DFT results

Crystal, Space group, Functional, Remark, Highest phonon wavenumber at q = 0 (without LO–TO splitting) [cm^-1]
C16H4I4N4, P-1, PET-OMAD-S+D3(BJ) (machine-learned potential), without LO-TO splitting, 3076